Computed values

crystal; symmetry; case; method; density of electronic states g(E) within roughly 0.2 eV on either side of the Fermi level [states/eV per atom]
trigonal ZrTiVN₃; P3m1; -3% biaxial strain in the (11-20) plane, other dimensions held; r2SCAN; 0.451